| compound | symmetry | system | theory | remark | result |
|---|---|---|---|---|---|
| trigonal RbTlS (rubidium thallium sulfide) | P3m1 | (11-20) surface, film thickness 4.3 Å | HSE06 hybrid DFT | - | average nearest-neighbor distance ⟨d<sub>NN</sub>⟩ 2.812 Å; vertical distance between the film's topmost and bottommost nuclei 2.776 Å; minimum interatomic distance 2.664 Å |
| tetragonal Mg<sub>4</sub>Pd<sub>5</sub>Cu intermetallic | P4/mmm | Au substitutional on Pd (AuPd) (next to 4 Cu, 4 Mg and 6 Pd), 1-in-20 replacement | PET-OMAD-S (machine-learned potential) | - | ΔE<sub>sub</sub> 0.22 eV |
| BaNi2Ga2 | I4/mmm | (100) surface, 10.4 Å film | HSEsol | - | calculated band gap 0.00 eV |
| hexagonal TaIrRh intermetallic | P6<sub>3</sub>/mmc | (10-10) surface, film thickness 11.4 Å | PET-OMAD-S (machine-learned potential) | - | surface energy 2.65 J/m² |
| monoclinic Bi<sub>7</sub>SbP<sub>6</sub>Se<sub>2</sub> | Cm | - | DFT (PBEsol) | - | heat of formation 0.01 eV/atom |
| orthorhombic AlB<sub>2</sub>PAs<sub>2</sub> | Imm2 | S substitutional on As (SAs), 1-in-18 replacement | MACE-MPA-0 (machine-learned potential) | - | ΔE<sub>sub</sub> -0.44 eV |
| MgPSe<sub>3</sub> | - | Si substitutional on P (SiP) in a sheet, with 7.14% silicon | HSE06 hybrid DFT | doubtful | WF 6.58 eV |
| orthorhombic MoNiSi (molybdenum nickel silicide) | Pnma | (001) surface, film thickness 10.4 Å | DFT (PBEsol) | - | surface energy 2.89 J/m² |